When Li3OF (R3c) is calculated with r2SCAN, the density is 2.08 g/cm³, the energy above competing phases is 73 meV/atom and the cohesive energy is 4.07 eV/atom.

We ran r2SCAN on Be₄SiN₄ (Cm, #8) and found that its density is 2.96 g/cm³, its energy above competing phases is 37 meV/atom and its cohesive energy is 5.60 eV/atom.

When Si2(CN2)N2 (Aea2) is calculated with PBE, the density is 2.17 g/cm³, the energy above competing phases is 77 meV/atom and the cohesive energy is 6.07 eV/atom.

When Mg4Mn2SiO8 (I4/mmm) is calculated with r²SCAN+U, the density is 3.94 g/cm³ and the energy above competing phases is 83 meV/atom.

We ran PBE on Ir2CdB2 (Fddd) and found that its density is 12.16 g/cm³, its energy above competing phases is -21 meV/atom, its cohesive energy is 5.78 eV/atom and its states at Fermi level is 0.14 per eV per atom.

When hexagonal LiZnSb is calculated with PBE, the density is 5.18 g/cm³, the energy above competing phases is -37 meV/atom and the cohesive energy is 2.17 eV/atom. Measurements on it find a density of 5.222 g/cm³ (GaGeLi type).

When Ca₂Mn₃O₈ (C2/m, #12) is calculated with r²SCAN+U+rVV10, the density is 4.17 g/cm³ and the energy above competing phases is -34 meV/atom.

When Tl₃F₇ (C2/c, #15) is calculated with r²SCAN+rVV10, the density is 7.52 g/cm³ and the cohesive energy is 3.33 eV/atom.